DFT results

Sc3SiSe2 (space group C2/c), neutral Sc vacancy (site 1 of 2), 36-atom cell, from the pure elements
functional: PBEsol
remark: doubtful
ΔEf: 3.17 eV

In3Sn3GaBi (space group Pmm2)
functional: LDA
remark: doubtful: it includes the strain energy of another functional's geometry
formation energy from the elements: 0.04 eV per atom